Computed values

r²SCAN+U+rVV10 gives (NH4)2VF5 (Pnma) a mean atoms-in-molecules (AIM) charge on N of -1.17 e, a mean atoms-in-molecules (AIM) charge on H of 0.51 e, a mean atoms-in-molecules (AIM) charge on V of 2.11 e and a mean atoms-in-molecules (AIM) charge on F of -0.77 e.

r²SCAN gives AlGe (Cm, monoclinic) a mean atoms-in-molecules (AIM) charge on Al of 1.72 e and a mean atoms-in-molecules (AIM) charge on Ge of -1.72 e.

r²SCAN predicts that LaGaN (R-3m, rhombohedral) has a mean atoms-in-molecules (AIM) charge on La of 1.78 e, a mean atoms-in-molecules (AIM) charge on Ga of -0.08 e and a mean atoms-in-molecules (AIM) charge on N of -1.70 e.

r²SCAN predicts that CoAl5 (Pmma, orthorhombic) has a mean atoms-in-molecules (AIM) charge on Co of -4.80 e and a mean atoms-in-molecules (AIM) charge on Al of 0.96 e.

r²SCAN+rVV10 gives ordered SrSe0.25S0.75 (P4/mmm, tetragonal) a mean atoms-in-molecules (AIM) charge on Sr of 1.52 e, a mean atoms-in-molecules (AIM) charge on Se of -1.49 e and a mean atoms-in-molecules (AIM) charge on S of -1.53 e.

r²SCAN predicts that TiV6Al (Amm2, orthorhombic) has a mean atoms-in-molecules (AIM) charge on Ti of 0.88 e, a mean atoms-in-molecules (AIM) charge on V of -0.07 e and a mean atoms-in-molecules (AIM) charge on Al of -0.45 e.

r²SCAN+U gives ZnMn(SeO4)2 (I-4m2) a mean atoms-in-molecules (AIM) charge on Zn of 1.52 e, a mean atoms-in-molecules (AIM) charge on Mn of 1.66 e, a mean atoms-in-molecules (AIM) charge on Se of 2.96 e and a mean atoms-in-molecules (AIM) charge on O of -1.14 e.

r²SCAN gives LaAg2Ga (Amm2, orthorhombic) a mean atoms-in-molecules (AIM) charge on La of 1.48 e, a mean atoms-in-molecules (AIM) charge on Ag of -0.58 e and a mean atoms-in-molecules (AIM) charge on Ga of -0.33 e.

r²SCAN+U predicts that Rb3CeF6 (Fm-3m, cubic) has a mean atoms-in-molecules (AIM) charge on Rb of 0.92 e, a mean atoms-in-molecules (AIM) charge on Ce of 2.27 e and a mean atoms-in-molecules (AIM) charge on F of -0.84 e.

r²SCAN predicts that LaYBiO2 (I4mm) has a mean atoms-in-molecules (AIM) charge on La of 1.95 e, a mean atoms-in-molecules (AIM) charge on Y of 2.09 e, a mean atoms-in-molecules (AIM) charge on Bi of -1.24 e and a mean atoms-in-molecules (AIM) charge on O of -1.40 e.

r²SCAN gives CaAgGe2 (Pnma, orthorhombic) a mean atoms-in-molecules (AIM) charge on Ca of 1.42 e, a mean atoms-in-molecules (AIM) charge on Ag of -0.25 e and a mean atoms-in-molecules (AIM) charge on Ge of -0.58 e.

r²SCAN predicts that SrPd2GaAl (P4/nmm, tetragonal) has a mean atoms-in-molecules (AIM) charge on Sr of 1.40 e, a mean atoms-in-molecules (AIM) charge on Pd of -1.48 e, a mean atoms-in-molecules (AIM) charge on Ga of 0.17 e and a mean atoms-in-molecules (AIM) charge on Al of 1.38 e.